Simulation summary

Gd3BiO3(20-1)/barium ditelluride (101) by r²SCAN+rVV10 with HSE06 band edges (remark: 4f levels left out) => VBO (Gd3BiO3 − BaTe2) 0.574 eV, CBO (Gd3BiO3 − BaTe2) 0.116 eV
lanthanum oxysulfide (0001)/indium phosphide (111)A, coincidence cell 2 by r²SCAN+rVV10 with HSE06 band edges => VBO (La2O2S − InP) -1.85 eV, CBO (La2O2S − InP) 0.854 eV
AlInN2(100) [wurtzite (11-20)]/praseodymium oxyselenide (01-11) by r²SCAN+rVV10 with HSE06 band edges (remark: 4f levels left out) => VBO (AlInN2 − Pr2O2Se) -0.846 eV, CBO (AlInN2 − Pr2O2Se) -1.33 eV
lithium zinc nitride (100)/gadolinium titanate (100) by r²SCAN+rVV10 with HSE06 band edges (remark: 4f levels left out) => VBO (LiZnN − Gd2Ti2O7) 3.09 eV, CBO (LiZnN − Gd2Ti2O7) 0.494 eV